Simulation summary

compound, space group, system, method, remark, mean atomic volume [A^3/atom]
In₆P₅As, "Pmm2, No. 25", -, GFN1-xTB (tight binding), -, 27
CaPbSSe, "R3m, No. 160", -, DFT (LDA), -, 25
La4Pt, P2/m, -, HISS, doubtful: it relaxed to a cell whose proportions differ from the given one's by over 8%, 38
BaSrPdGa, "R3m, No. 160", at 6 GPa, vdW-DF, -, 26
MgZnGe₂As₄, "I-4, No. 82", -, DFT (r2SCAN), -, 24
chalcopyrite MgGeP₂, -, +2% biaxial strain in the (100) plane, DFT-PBEsol, -, 22
GaAl₃P₃Sb, "Cm, No. 8", at 1 GPa, PET-OMat-S (machine-learned potential), -, 23
In₃GaSe₃S, "Cm, No. 8", -, DFT (LDA), -, 26